Simulation summary

1. hexagonal La2O3 (P-3m1), Si on La's site next to Y on La's site, charge 0, spin 1/2, about Cs symmetry, nucleus: La with 7 O at 2.37 to 2.83 Å, 5.2 Å from the atom with the most spin: DD-PBE0 on HSE06 geometries (remark: this charge is never the stable one; the isotropic part lacks core polarization) isotropic HFCC for lanthanum-139 -7.95 MHz, axial component T of the ¹³⁹La A-tensor (A∥ = a$_{iso}$ + 2T) 3.41 MHz